DFT results

## wurtzite GaN in P63mc, Si on N's site, charge 0, spin 1/2, about C1 symmetry, nucleus: Ga with 4 N at 1.92 to 1.95 Å, 5.0 Å from the atom with the most spin
r2SCAN on HSE06 geometries results
remark: the isotropic part lacks core polarization; in a test radical the isotropic part was over 25% off the all-electron value
isotropic ⁶⁹Ga hyperfine coupling a: 18.3 MHz
axial ⁶⁹Ga hyperfine coupling b (A∥ = a + 2b): 3.50 MHz

## pair of neutral Y and Zr atoms in vacuum, b = 0 trajectory on the lowest electronic state found, as a function of relative translational energy
scalar-relativistic ωB97M-V results
remark: not checked against measurements
distance of closest approach (at 1000 eV): 0.648 Å
distance of closest approach (at 3000 eV): 0.4641 Å

## Li$_2$CdPb in Fm$\bar{3}$m, no. 225, at the r2SCAN equilibrium geometry
r2SCAN+SOC results
mean Fermi velocity: 11.4 ×10⁵ m/s

## magnesia (MgO), $\mathrm{V_{O}}$ center, charge 0, atom: Mg with 5 O at 2.09 to 2.11 Å, 2.1 Å from the defect
HSE06 ΔSCF on r2SCAN geometries results
remark: such values missed their lab check, which had only other elements; the frozen core may make Mg's shifts 10 to 20% too large
core-level Mg 2p binding-energy shift (relative to the perfect crystal): -0.35 eV

## gaseous (cyclopentadienyl)tris(dimethylamido)titanium (TiCp(NMe2)3), C atom (bonded to 3 H and N; one of 6 alike), isolated, in vacuum
HSE06 ΔSCF on r2SCAN+rVV10 geometries results
core-level C 1s binding energy (from the vacuum level, calibrated to one measured line): 290.65 eV
core-level C 1s binding-energy shift (relative to C bonded to 4 H in gaseous CH4): -0.19 eV

## orthorhombic Hf0.5Zr0.5O2 between W(001) electrodes with 6.0 more O per nm², W atom (bonded to 14 W at 2.69 to 3.27 Å; 3.2 Å into the electrode from the electrode's outer plane that the polarization points towards) in a stack
LAK ΔSCF on r2SCAN geometries results
remark: atoms' shifts narrowly missed their lab check; one small model of the interface; the stack has a lower, rebuilt form
core-level W 4f7/2 binding energy (from the Fermi level, calibrated to one measured line): 31.04 eV
core-level W 4f binding-energy shift (relative to the mean line inside the electrode): 0.01 eV

## amorphous multicomponent oxide with In, Ga and Zn cations in a mole ratio of 10:1:1, In atom (neighbours O at 1.98, 2.05, 2.08 and 2.10 Å; nearest metal Ga at 3.17 Å; 3.45 Å from the defect) at interstitial H (charge +1; as a hydroxyl; nearest metals In at 2.6 Å, In at 2.6 Å, Ga at 2.7 Å, In at 3.1 Å and Zn at 3.2 Å)
LAK ΔSCF on r2SCAN geometries results
remark: not checked against measurements; a learned potential made the glass; without the cell's charged background, about 0.2 eV higher per unit of positive charge
core-level In 3d binding-energy shift (relative to its element's mean in the defect-free film): 0.22 eV

## Hf in P63/mmc, Hf vacancy at the I2 stacking fault on (0001)
RPBE on r2SCAN geometries results
remark: not checked against measurements; the reference site may not be converged
segregation energy (on the site nearest the fault plane, negative if bound): -0.008 eV
segregation energy (on the lowest site near the fault, negative if bound): -0.015 eV

## Cu in Fm-3m, Ca on Cu's site at the top of the slip by 1/6[11-2] on (111)
RPBE on r2SCAN geometries results
remark: not checked against measurements
segregation energy (on the site nearest the fault plane, negative if bound): -0.181 eV

## single interstitial Al atom in a-La$_2$Si$_2$O$_7$, total charge +1, sample mean over the set of cells
r2SCAN+rVV10 on r2SCAN geometries results
remark: not checked against measurements; a learned potential made the glass; a saddle is unconfirmed; a lower path may be missing
barrier to migrate 10 Å from its lowest site: 3.56 eV

## orthorhombic Pca2_1 ZrO$_2$:Ce with Ce on 6.25% of cation sites and the dopants put into adjacent cation planes in turn, the planes normal to the polar phase's c axis, Pbcm-mediated uniform switching, O displaced through the metal planes, Zr$_{30}$Ce$_2$O$_{64}$ supercell, no external stress
DFT-LDA results
remark: not checked against measurements
switching barrier: 129.3 meV per formula unit
energy of the reversed state relative to the start, with the dopants left in place: -0.1 meV per formula unit
spontaneous polarization (half the charge switched along c): 68.4 μC/cm²

## alpha-quartz silicon dioxide in P3$_2$21, no. 154, $\mathrm{B_{Si}}$–$\mathrm{H_{i}}$ center, charge state -1, total spin 1/2, approximate point group C1
PBEsol on HSE06 geometries results
remark: this charge is never the stable one
net spin on all the B atoms: 0.00 electrons
net spin on all the H atoms: 0.77 electrons
net spin on all the O atoms: 0.21 electrons
net spin on all the Si atoms: 0.01 electrons

## the gas-phase reaction BCl3(PH3) → BCl3 + PH3
r2SCAN-D4//PBE0-D3(BJ) results
remark: this method missed its lab check
bond dissociation enthalpy at 298 K: 26.5 kJ/mol

## B3-type Al$_{0.67}$Sc$_{0.33}$N with Y at 8.33% cation-site occupancy, fully relaxed Al$_{28}$Sc$_{16}$Y$_4$N$_{48}$ supercell, one special quasi-random structure
HSE06 on r2SCAN+rVV10 geometries results
remark: this method missed its lab check
calculated band gap (counting any defect levels): 3.67 eV

## rutile TiO2 with 2 La for Ti and 1 O vacancy in 8 formula units, lowest arrangement found, (110) film at -2% biaxial strain, space group P1, the ideal rutile cell's axes a ≤ b, single domain at 0 K and fixed strain
DFT (PBEsol) results
remark: the same calculation in r2SCAN+rVV10 missed its lab check; the rutile cell is probably only metastable; the rutile cell is partly reconstructed; for one orientation of the dopants; undoped rutile TiO2 comes out much too soft
mean static permittivity: 24.7
static permittivity normal to the film: 13.9
static permittivity along a: 21.2
static permittivity along b: 21.5
static permittivity along c: 31.3

## clean (0001) facet of Ru, reaction HfCp(NMe2)3 → C11H22HfN3* + H* (by C-H scission; HfCp(NMe2)3 = (cyclopentadienyl)tris(dimethylamido)hafnium) at a full inhibitor layer of aniline (bound by aniline → C6H6N* + ½ H2; 1.9 per nm²), less one molecule per cell,, 10 Pa gas pressure, 1.57 nm² cell
transition-state theory on r2SCAN+rVV10 results
remark: not checked against measurements; with estimated vibrations
Arrhenius activation energy of the reaction from the adsorbed state (250 °C): 0.46 eV
log10 of the prefactor of the reaction from the adsorbed state in s⁻¹ (250 °C): 13.1
log10 of the rate constant of the reaction from the adsorbed state in s⁻¹ (250 °C): 8.7
log10 of the reverse rate constant in s⁻¹ (250 °C): 2.4
log10 of the reaction probability per collision (250 °C): 0.0

## aqueous cleavage of the In-O bond of In(OH)2(H2O)-OSn(OH)3 (a cluster model of an oxide of In, Ga, Zn or Sn, such as IGZO or ITO) by HF2⁻, pathway with the entering group first bound to the metal, at 1 M etchant with 3 more explicit waters
ωB97M-V/C-PCM//B3LYP-D4 results
remark: this method missed its lab check; the change with temperature is unreliable; rough, as its top isn't a saddle; the metal has fewer neighbors than in many solids, so may react far more easily than its film; the metal may hold too few waters; ωB97M-V's barriers on metals are below measured ones; forms with a further bridge, which can be much lower, were left out
log10 of the Eyring rate per bond in s⁻¹ (80 °C, 1 mol/L of etchant): 7.2

## substitutional fluorine impurity (F_O) in low-density (4.75 g cm⁻³) amorphous InGaZnO$_4$, O site with d(O–Ga) = 1.82 Å and d(O–In) = 2.07, 2.17 Å in the defect-free cell
HSE06 hybrid DFT results
remark: a learned potential made the glass; not checked against measurements; one site in one model
reaction energy of filling the O vacancy (negative if favourable) (from ½F2, charge 0 when empty and +1 when filled, Fermi level at the conduction band minimum): -3.81 eV
reaction energy of filling the O vacancy (negative if favourable) (from ½F2, charge +2 when empty and +1 when filled, Fermi level at the conduction band minimum): -5.78 eV

## Cu2O(100) with 5.6 bridging OH per nm² (a model of copper's native oxide), carrying the product of O-H* + Ru(PhEt)(Et-chd) → O-Ru(PhEt)(Et-chd·H)*, H2 adsorbed, 1.43 nm² of surface per supercell
transition-state theory on rev-vdW-DF2//r2SCAN+rVV10 results
remark: not checked against measurements
Arrhenius activation energy of molecular desorption (250 °C): 0.00 eV
log10 of the rate constant of molecular desorption in s⁻¹ (150 °C): 12.3
log10 of the rate constant of molecular desorption in s⁻¹ (250 °C): 12.3
log10 of the rate constant of molecular desorption in s⁻¹ (350 °C): 12.3
log10 of the rate constant of molecular desorption in s⁻¹ (450 °C): 12.3

## hydroxylated monoclinic ZrO$_2$($\bar{1}$11) facet bearing 4.5 bridging OH groups per square nanometer, reaction O-H* + Ru(dmbd)(CO)3 → O-Ru(CO)3(dmbd·H)* (Ru(dmbd)(CO)3 = tricarbonyl(2,3-dimethylbutadiene)ruthenium), 10 Pa gas pressure, 1.33 nm² cell
transition-state theory on rev-vdW-DF2//r2SCAN+rVV10 results
remark: this method missed its lab check on sticking probabilities; a higher saddle may lie on the way; a lower path may exist; with estimated vibrations
log10 of the rate constant of the reaction from the adsorbed state in s⁻¹ (250 °C): -3.9

## a free-standing (-201) film of 2 cation layers cut from β (C2/m) Ga2O3, indexed on a 12.2 × 3.0 × 5.8 Å cell, bare
r2SCAN+rVV10 results
remark: this method missed its lab check; the film left that phase as it relaxed, and what it became depends on the search
change from the bulk in the spacing between cation layers 1 and 2 (counted from the face with the higher vacuum level): 7.3 %

## gas-phase dissociative ionization e⁻ + AlH2(OEt) → AlH(OEt) + H⁺ + 2 e⁻
r2SCAN-D4//ωB97X-D3(BJ) results
remark: not checked against measurements
thermochemical threshold energy at 0 K: 17.01 eV

## zinc-blende aluminium phosphide in F$\bar{4}$3m, no. 216, $\mathrm{N_{i}}$ center, optimal growth conditions for doping, N at -1.76 eV on a chemical-potential scale where the pure element is 0
r2SCAN with HSE06 band edges results
remark: a lower state may be missing; an unsure finite-size correction; not checked against measurements
formation energy with Fermi level at valence band top (charge -3): 10.31 eV

## Ga single atom on suspended monolayer h-BN with a single V_N defect, saddle-point geometry for through-sheet diffusion
r2SCAN+rVV10 results
height above the sheet's mid-plane: 0.26 Å
Bader charge of Ga: 0.83 e
Hirshfeld moment of Ga: 0.07 μB
net spin moment: 0 μB
shortest Ga-B distance: 1.93 Å
shortest Ga-N distance: 1.93 Å

## clean (0001) face of Al$_2$O$_3$ in the alpha phase, Cl atom (bonded to Si; one of 4 alike) of intact adsorbed Si2Cl6, surface coverage 0.73 nm⁻²
HSE06 ΔSCF on r2SCAN+rVV10 geometries results
remark: not checked against measurements; at best metastable, as a reacted form is lower
core-level Cl 2p3/2 binding-energy shift (relative to Cl bonded to Si in gaseous Si2Cl6): -0.21 eV

## an O vacancy holding one H in amorphous In-Ga-Zn oxide (In:Ga:Zn = 2:3:1), charge -1, with H bonded to Ga at 1.54 Å, and 2.48 Å from the nearest O
r2SCAN meta-GGA results
remark: a learned potential made the glass; this method's wavenumbers just missed their lab check
highest harmonic wavenumber of H: 2010 cm-1
Bader charge of H: -0.42 e

## Si-N bond breaking by H2O (HF-assisted, aqueous, Si3N4 cluster model Si(NH$_2$)$_3$-NHSiH$_3$), 3 additional explicit water molecules, 1 M etchant, associative mechanism
PBE0-D3(BJ)/SMD//B3LYP-D4 results
remark: this method missed its lab check
Gibbs energy of the fourth transition state relative to the separated reactants (Si-N breaks, 25 °C): -11.7 kJ/mol
Gibbs energy of the product complex relative to the separated reactants (25 °C): -82.9 kJ/mol

## B2 nickel monoaluminide in Pm$\bar{3}$m, no. 221, $\mathrm{In_{Al}}$ center
DFT (PBEsol) results
remark: not checked against measurements
change in formation energy at a hydrostatic volume change of -1.5%: 114 meV
change in formation energy at a hydrostatic volume change of +1.5%: -109 meV
change in formation energy at -2% biaxial strain in the (001) plane: 106 meV
change in formation energy at +2% biaxial strain in the (001) plane: -100 meV
change in formation energy at -1% strain under uniaxial stress along [100]: 16 meV
change in formation energy at +1% strain under uniaxial stress along [100]: -16 meV

## the gas-phase dissociative ionization e⁻ + SeO2(OH) → SeO(OH)⁺ + O + 2 e⁻
r2SCAN-D4//ωB97X-D3(BJ) results
remark: not checked against measurements
thermochemical threshold energy at 0 K: 11.84 eV

## Si(110), with one H on each top Si atom, reaction Si-H* + SiCl4 → Si-Cl* + SiHCl3, 1.25 nm² cell, gas at 10 Pa
transition-state theory on r2SCAN+rVV10 results
remark: this method missed its lab check on sticking probabilities
Arrhenius activation energy of the reaction from the adsorbed state (250 °C): 1.94 eV
log10 of the prefactor of the reaction from the adsorbed state in s⁻¹ (250 °C): 11.9
log10 of the rate constant of the reaction from the adsorbed state in s⁻¹ (250 °C): -6.8
log10 of the reverse rate constant in s⁻¹ (250 °C): -7.5
log10 of the reaction probability per collision (250 °C): -20.6

## pair of neutral Si and Ru atoms in vacuum, lowest-lying electronic state obtained
scalar-relativistic r2SCAN results
highest occupied orbital energy (0.5 Å apart): -4.16 eV
highest occupied orbital energy (0.6 Å apart): -4.80 eV
highest occupied orbital energy (0.7 Å apart): -4.98 eV
highest occupied orbital energy (0.8 Å apart): -4.53 eV
highest occupied orbital energy (0.9 Å apart): -4.06 eV
highest occupied orbital energy (1 Å apart): -3.72 eV

## the aqueous cleavage of the Ge-Ge bond of Ge(GeH3)(SiH3)(OH)-GeH3 (a cluster model of SiGe) by F⁻, 3 further explicit waters, etchant at 1 mol/L, direct path with no adduct
LC-ωPBE-D3(BJ)/SMD//B3LYP-D4 results
remark: this method missed its lab check; ωB97M-V's barriers for Ge and SiGe are far above those from measured etch rates
Gibbs energy barrier at 25 °C (largest rise from the reactants or any minimum reached first): 146.1 kJ/mol
log10 of the Eyring rate per bond in s⁻¹ (25 °C, 1 mol/L of etchant): -12.8